First-principles data

Within rev-vdW-DF2//r²SCAN+rVV10, the reaction O-H* + SiMe(NMe2)3 → O-SiMe(NMe2)2* + HNMe2 (first ligand exchange) on hydroxylated α-Al2O3(0001), with 15.3 bridging OH per nm² (1.37 nm² cell) (remark: r2SCAN+rVV10 missed its lab check on barriers) is found to have an activation energy from the adsorbed state of 2.03 eV, a saddle-point energy relative to the reactant asymptote of 1.30 eV, a reverse barrier from the adsorbed products of 2.42 eV and an overall energy barrier including desorption (largest rise from any state to a subsequent one) of 2.03 eV.
The etch step (*O)Si(CH3)3 + HF(g) + H2O(g) → *OH + H2O(g) + SiF(CH3)3(g) (HF breaking the last Si-O back bond, with H2O as the proton's relay) on α-cristobalite SiO₂(101) surface with 4.9 single silanols/nm² (1.63 nm² cell) was studied in HSE06-D3(BJ)//r²SCAN+rVV10 with a CCSD(T) cluster correction (remark: r2SCAN+rVV10 missed its lab check on barriers), where its activation energy from the adsorbed state equals 1.79 eV, its saddle-point energy relative to the separated-reactant asymptote equals 0.45 eV and its reverse barrier from the adsorbed products equals 1.57 eV.
The reaction SnCl3* → SnCl2* + Cl* (decomposition of an adsorbed fragment; the group's Cl moves to a surface Si atom that is three or more bonds from its site, and its Sn atom bonds to a surface Si atom that is three or more bonds from its site) at neighbouring atoms of two dimers in one row (Si-SnCl3 and Si-Cl) on otherwise clean Si(001)-(2×1) (2.36 nm² cell) was studied in rev-vdW-DF2//r²SCAN+rVV10 (remark: r2SCAN+rVV10 missed its lab check on barriers; a state with two lone dangling bonds may have a lower, spin-polarized form; the surface rearranged as it relaxed), where its activation energy Ea equals 0.33 eV and its reverse barrier equals 0.38 eV.
The etch step (*Ge)GeBr3 + HCl(g) → *GeH + GeBr3Cl(g) (HCl breaking the last Ge-Ge back bond; once the site has reacted with 2 Br2) on Br-terminated Ge(100)-(2×1) (one Br per dimer atom) (1.28 nm² cell) was studied in HSE06-D3(BJ)//r²SCAN+rVV10 (remark: r2SCAN+rVV10 missed its lab check on barriers; a barrierless path may exist; a higher saddle may lie on the way; includes the strain of a crowded layer; other bonds change too; the saddle covers only a later part of the step), where its activation barrier with respect to the path's initial configuration equals 0.97 eV and its saddle-point energy relative to the separated-reactant asymptote equals -0.01 eV.
The etch step (*N)2SiF2 + HF(g) + NH3(g) → (*N)SiF3 + *NH + NH3(g) (HF breaking the Si-N back bond, with NH3 as the proton's relay; once the site has reacted with 1 HF) on β-Si3N4(10-10) with 4.5 NH2 and 4.5 NH per nm² (1.32 nm² cell) was studied in HSE06-D3(BJ)//r²SCAN+rVV10 (remark: r2SCAN+rVV10 missed its lab check on barriers; a higher saddle may lie on the way; a lower path may exist; the saddle covers only part of the step), where its activation energy from the adsorbed state equals 1.29 eV.